First-principles data

[DFT-PBEsol] Ga2AlN3 (space group I-4m2), Sn substituting for Al, 1 in 5: energy of substitution = 4.73 eV
[DFT-PBE] indium metal (space group I-43m), substitutional Mg dopant (site 1 of 4), 1 in 29: energy of substitution = 0.06 eV
[PET-OMat-S (machine-learned potential)] PdPtCo2Si4 (space group Pm), Ni substitutional on Co (next to 2 Co, 2 Pt and 6 Si), 1 in 8: energy of substitution = 0.19 eV
[DFT-PBE] WSiO4 (space group I-4m2), Sb substitutional on W, 1 in 4: energy of substitution = 0.84 eV
[MACE-MPA-0 (machine-learned potential)] Al5InN6 (space group P3m1), Si substitutional on N (site 6 of 6), 1 in 24: energy of substitution = 4.56 eV
[DFT-PBE] Ge6SiC (space group P3m1), Sn substitutional on Ge (site 5 of 6), 1 in 24: energy of substitution = 0.71 eV
[PBE+D3(BJ)] ordered In0.25Ga0.75Se0.5S0.5 (space group P3m1), Sn substitutional on In, 1 in 4: energy of substitution = 1.23 eV
[PET-MAD-S 1.6 (machine-learned potential)] Pd6Ge2Si (space group P3), Al substitutional on Ge (9-fold site), 1 in 6: energy of substitution = -0.81 eV
[MACE-MPA-0+D3(BJ) (machine-learned potential)] WSSe (space group P3m1), Cl substitutional on Se (site 2 of 4), 1 in 12: energy of substitution = 0.15 eV
[DFT-PBE] Al2TeSe, Sn substituting for Al (next to 1 Al and 3 Te) in a sheet, 1 in 18: energy of substitution = 1.44 eV
[PBE+D3(BJ)] ordered AlP0.5As0.5 (space group Cm), Te substitutional on As (site 2 of 2), 1 in 12 (remark: doubtful: it includes the strain energy of another functional's geometry): energy of substitution = 1.08 eV
[DFT (LDA)] Sn2SiGe3 (space group P3m1), As substitutional on Ge (next to 1 Si and 3 Sn), 1 in 12: energy of substitution = 0.23 eV
[DFT-PBE] Ni3PdSi4 (space group Pm), Cu substitutional on Ni (site 3 of 3), 1 in 12 (remark: doubtful: it includes the strain energy of another functional's geometry): energy of substitution = 1.22 eV
[DFT-PBEsol] sinoite (disilicon dinitride oxide), B substitutional on Si, 1 in 12: energy of substitution = 3.04 eV
[DFT-PBE] GaAlIn2Sc2N6 (space group Pmm2), Hg substitutional on In (site 2 of 2), 1 in 4: energy of substitution = 3.21 eV
[DFT-r2SCAN] Nb2CN (space group R-3m), Sb substitutional on Nb, 1 in 14: energy of substitution = 6.06 eV
[DFT-r2SCAN] Li (space group Im-3m), Zr substituting for Li, 1 in 54: energy of substitution = 2.03 eV
[DFT-r2SCAN] Sc3InN4 (space group C2/m), Ga substituting for In, 1 in 4: energy of substitution = -0.28 eV
[PET-OMat-S (machine-learned potential)] Ni3CoSi8 (space group Pm-3m), Mn substitutional on Ni, 1 in 6: energy of substitution = 0.56 eV
[PW91] Ge2Si (space group C2/m), Sb substitutional on Ge (next to 3 Ge and 1 Si), under +0.5% of biaxial strain in the (001) plane ({311} on the underlying cubic axes), 1 in 24 (remark: doubtful: it includes the strain energy of another functional's geometry): energy of substitution = 0.84 eV
[PET-MAD-S 1.6 (machine-learned potential)] Zn5Pd5YLa (space group P3m1), In substitutional on Zn (site 3 of 3), 1 in 15: energy of substitution = 0.20 eV
[DFT-PBE] scandium orthotantalate (space group I41md), W substitutional on Ta, 1 in 6 (remark: doubtful: it includes the strain energy of another functional's geometry): energy of substitution = 3.60 eV
[RPBE] Al2Se3 (space group R3), P substituting for Se (site 2 of 4), 1 in 24 (remark: doubtful: it includes the strain energy of another functional's geometry): energy of substitution = 0.75 eV
[DFT-PBE] ordered Sn0.25Si0.25Ge0.5 (space group R3m), Bi substitutional on Sn, under +3% of biaxial strain in the (0001) plane ({111} on the underlying cubic axes), 1 in 7 (remark: doubtful): energy of substitution = 0.67 eV